Computed values

Task: estimate the r2SCAN+rVV10 result for Ba$_4$CuInS$_6$ (P2$_1$/c).
Answer: m$_e$* 0.60 m₀

Task: estimate the r2SCAN result for Li$_2$NdGdF$_8$ (I-4).
Answer: volume 13 Å³/atom

Task: estimate the r2SCAN result for NbW2Mo (Immm).
Answer: shear elastic modulus 122 GPa, E 319 GPa, Poisson's coefficient ν 0.30, mass density 14.2 g/cm³, bulk modulus B 271 GPa and universal anisotropy index A^U 0.20

Task: estimate the r2SCAN result for Ag$_4$Au$_5$Sn (P4/mmm) (remark: elastically unstable).
Answer: mass density 13.9 g/cm³